First-principles data

Mn_Zn substitutional defect at the 180° DW on (21-30) in wz-ZnO, IDB* inversion domain boundary, kinks every 2½ unit cells, wall step by motion of these kinks, defect charge 0, 1 defect per 89 Å² of wall; r2SCAN+rVV10 (remark: not checked against measurements); energy barrier for the DW to step through the point defect, easy direction of motion 0.462 eV; Ea for the wall step through the defect, harder direction 0.463 eV; overall DW propagation barrier across the defect site (easier direction) 0.514 eV; overall DW propagation barrier across the defect site (harder direction) 0.531 eV; domain-wall motion barrier without the defect, for the same wall area 0.491 eV
Mg in place of Ga at the 180° domain wall on (11-20) in wurtzite GaN, the armchair inversion boundary, charge -1, one defect per 114 Å² of wall, wall moving held flat; PBEsol on r2SCAN+rVV10 geometries (remark: not checked against measurements; uncorrected for its images' field, which can attract the wall); energy barrier for the DW to step through the point defect, easy direction of motion 2.103 eV; Ea for the wall step through the defect, harder direction 2.103 eV; overall DW propagation barrier across the defect site (easier direction) 2.215 eV; overall DW propagation barrier across the defect site (harder direction) 2.215 eV
Ta on the Hf sublattice at the 180° domain boundary on (100) in polar orthorhombic HfO₂ (Pca2_1, No. 29), reversed-tetragonal wall with registered polar layers, Q = +1, defect located at (0, 0, 0) in the non-polar parent's cell, one defect per 51 Å² of domain wall, DW motion with oxygen crossing the cation layer; r2SCAN on r2SCAN+rVV10 geometries (remark: not checked against measurements; a well on the path isn't counted; uncorrected for its images' field, which can attract the wall); energy barrier for the DW to step through the point defect, easy direction of motion 0.147 eV; Ea for the wall step through the defect, harder direction 0.220 eV; overall DW propagation barrier across the defect site (easier direction) 0.166 eV; overall DW propagation barrier across the defect site (harder direction) 0.220 eV
Zr on the Hf sublattice at the 180° domain boundary on (010) in polar orthorhombic Hf₀.₅Zr₀.₅O₂ (Pca2_1, No. 29), in-register polar layers, tetragonal pattern unchanged, c-axis alternating cation layers, biaxial strain -1% normal to the polar axis, defect charge 0, non-polar parent-cell position (0, 0, 0), 1 defect/53 Å² of wall, oxygen not leaving its cation tetrahedron as the wall moves; HSE06 on r2SCAN+rVV10 geometries (remark: not checked against measurements); energy barrier for the DW to step through the point defect, easy direction of motion 0.062 eV; Ea for the wall step through the defect, harder direction 0.082 eV; overall DW propagation barrier across the defect site (easier direction) 0.115 eV; overall DW propagation barrier across the defect site (harder direction) 0.116 eV; domain-wall motion barrier without the defect, for the same wall area 0.094 eV
Fe_Ga substitutional defect at the 180° DW on (21-30) in wz-GaN, IDB* inversion domain boundary, kinks every 2½ unit cells, wall step by motion of these kinks, defect charge 0, 1 defect per 87 Å² of wall; r2SCAN on r2SCAN+rVV10 geometries (remark: not checked against measurements); energy barrier for the DW to step through the point defect, easy direction of motion 1.015 eV; Ea for the wall step through the defect, harder direction 1.017 eV; overall DW propagation barrier across the defect site (easier direction) 1.214 eV; overall DW propagation barrier across the defect site (harder direction) 1.214 eV; domain-wall motion barrier without the defect, for the same wall area 1.135 eV
Mn_Al substitutional defect at the 180° DW on (11-20) in wz-AlN, armchair IDB, q = -1, 1 defect per 107 Å² of wall, rigid planar wall motion; PBEsol on r2SCAN+rVV10 geometries (remark: not checked against measurements; uncorrected for its images' field, which can attract the wall); energy barrier for the DW to step through the point defect, easy direction of motion 1.783 eV; Ea for the wall step through the defect, harder direction 1.783 eV; overall DW propagation barrier across the defect site (easier direction) 1.951 eV; overall DW propagation barrier across the defect site (harder direction) 1.951 eV